Simulation summary

Q: What does DFT-r2SCAN give for As on Ge's site next to S on Ge's site in diamond-cubic Ge in Fd-3m (at the measured lattice, charge +1) (remark: such values missed their lab check; one k-point can split like atoms by about 0.3 eV)?
A: The initial-state contribution to the Ge 2p XPS binding-energy shift from the pristine crystal, averaged over 3 atoms 2.9 Å from the defect centre is 0.81 eV, the initial-state contribution to the Ge 2p XPS binding-energy shift from the pristine crystal, averaged over 3 atoms 3.4 Å from the defect centre is 0.27 eV, the initial-state contribution to the Ge 2p XPS binding-energy shift from the pristine crystal, averaged over 5 atoms 4.0 Å from the defect centre is 0.31 eV, the initial-state contribution to the Ge 2p XPS binding-energy shift from the pristine crystal, averaged over 5 atoms 4.3 Å from the defect centre is 0.20 eV and the initial-state contribution to the Ge 2p XPS binding-energy shift from the pristine crystal, averaged over 3 atoms 4.8 Å from the defect centre is 0.15 eV.